## substitutional gallium (Ga_Hf) near the interface in an amorphous HfO$_{2}$-on-InGaZn$_{4}$O$_{7}$ stack, both layers amorphous, 1.0 Å into the amorphous HfO2 from interface 1, at a site bonded to 7 O
TASK results
remark: one site in one model; one charge is only metastable; the glass itself may hold the carrier; the same calculation in HSE06 missed its lab check
ε(0/-1) − E$_{VBM}$, a-InGaZn$_{4}$O$_{7}$: -0.19 eV

## interstitial O near the interface of amorphous Al2O3 on amorphous InGaZn4O7, 0.3 Å into the amorphous Al2O3 from interface 2, bonded to 3 Al at charge 0, bonded to 3 Al at charge -2
HSE06 results
remark: one site in one model; the defect moves or rebonds away from this site; not converged with the cell's size; this method missed its lab check
ε(0/-2) − E$_{VBM}$, a-InGaZn$_{4}$O$_{7}$: 1.64 eV
E$_{CBM}$(a-InGaZn$_{4}$O$_{7}$) − ε(0/-2): 0.84 eV
ε(0/-2) − E$_{VBM}$, a-Al$_{2}$O$_{3}$: 1.61 eV
E$_{CBM}$(a-Al$_{2}$O$_{3}$) − ε(0/-2): 3.83 eV